Calculated properties

delta-VPO5 by PBEsol => static dielectric constant ε0 11.5
Sn2TiS6 in #148 by r²SCAN+D3(BJ) => calculated minimum vertical band gap 0.723 eV
ordered Sr0.8Ca0.2S in #139 by r²SCAN => volume per atom 26.8 A^3/atom
K2SiAsP in #46 by r²SCAN => volume per atom 28.4 A^3/atom
Al3Ga4As7 in #146, pressurized to 4 GPa by PBEsol => hole effective mass (harmonic mean over directions) 0.174 m₀
Sn3PbMg4Ba2 in #115 by PET-OMat-S (machine-learned potential) => volume per atom 30.2 A^3/atom
W2VHfN2 in #38 by MACE-MPA-0 (machine-learned potential) (remark: without LO-TO splitting) => ω_max(Γ) 544 1/cm
Fe2Zr2GeSb in #122, ISPIN = 1 by PBEsol => volume per atom 17.6 A^3/atom
InCoMn2N in #123, (001) in-plane biaxial strain of +2% by HSE06 => net spin moment 1.52 μ_B/atom
AlTi3Mn2S8 in #166 by r²SCAN+rVV10 => volume per atom 18.9 A^3/atom
Ti2SrBaO6 in #99, (001) in-plane biaxial strain of +1.6% by PBEsol => energy difference ΔE with respect to the unstrained lattice 5.992 meV atom⁻¹, average in-plane normal stress (+ tensile, − compressive) 5.064 GPa
AlIn3P2Sb2 in #156 by mTASK => 50th-percentile optical transition energy 4.602 eV
TiTa2Ge in #63 by WC (remark: doubtful: it includes the strain energy of another functional's geometry) => E_f -0.20 eV/atom
TiGaCu2S4 in #82, in the unit cell of Cu2GaAlS4 by PBEsol => net spin moment 0.12 μ_B/atom
Mo2PbSrO8 in #82, uniaxially strained by +0.8% along [001] by RS-DDH => calculated minimum vertical band gap 5.336 eV
IrCoRhAl4 in Amm2, -1% biaxial strain in the (001) plane by r²SCAN => density of electronic states g(E) within roughly 0.2 eV on either side of the Fermi level 0.368 states/eV per atom, energy difference ΔE with respect to the unstrained lattice 3.345 meV atom⁻¹, average in-plane normal stress (+ tensile, − compressive) -3.905 GPa
CsLiHgTe2 in I-4m2 by LDA => lowest Γ-point phonon frequency excluding acoustic modes (imaginary reported as negative) 44.77 1/cm
SnSi2 in #156 by PBEsol => E_f 0.13 eV/atom
TiZrHf2O8 in #111, (001) in-plane biaxial strain of +0.5% by MACE-MPA-0 (machine-learned potential) => volume per atom 11.1 A^3/atom
Al3Cu2Ru in #164 by PET-OMat-S (machine-learned potential) => lowest Γ-point phonon frequency excluding acoustic modes (imaginary reported as negative) 115.6 1/cm
Pb2TiRuO6 in P4/mmm by TPSS => calculated energy band gap 0.00 eV
Al2Cu2PtRu in #42 by r²SCAN => mass per unit volume 9.484 g/cm³, average nearest-neighbor distance 2.489 Å, unit cell dimension a 4.831 Å, b 9.436 Å, c-axis lattice parameter 7.332 Å, mean Pt-site bond distance (CN = 13) 2.785 Å
ordered AlSb0.5As0.5 in #187 by SevenNet-l3i5 (machine-learned potential) => volume per atom 21.5 A^3/atom
Cr2Rh2C in R-3m by MACE-MPA-0 (machine-learned potential) => E_f -0.14 eV/atom